formula & space group & case & method & remark & CBM effective mass [m_0] \\
\hline
trigonal Cd7BeS6Se2 & No. 156 & biaxially strained by -1% in the (11-20) plane & PBEsol & - & 0.13 \\
bromellite (BeO) & - & -1.2% strain applied along the [1-100] axis & PBEsol & - & 0.59 \\
monoclinic TeAsI & No. 11 & ε_biax = +2.4% in the (100) plane, all other strains zero & HSE06+D3 & - & 0.30 \\
alpha-cristobalite GeO2 & P41212 & - & PBEsol & - & 0.45 \\
tetragonal NaAlSiSe4 & No. 82 & - & SCAN & - & 0.73 \\
K2NiF4-type Sr2TiO4 & - & [110] axis strained by +4.5%, remaining dimensions unchanged & PBEsol & doubtful & 0.63 \\
CsZnCoH6 & P312 & - & PBEsol & - & 0.82 \\
monoclinic Ag2CdSiS2Se2 & No. 5 & ε_biax = +1.6% in the (001) plane, all other strains zero & r2SCAN & - & 0.16 \\
monoclinic cadmium lead oxide Cd2Pb3O8 & No. 12 & in the unit cell of Cd2Sn3O8 & r2SCAN & - & 0.19 \\
tetragonal rubidium cadmium lead telluride Rb2CdPbTe4 & No. 121 & - & r2SCAN & - & 0.31 \\
SrAl2TiO6 & R32 & - & LDA & doubtful & 2.35 \\
monoclinic C5H13Cl3N2Zn & No. 4 & - & HLE17 & - & 1.39 \\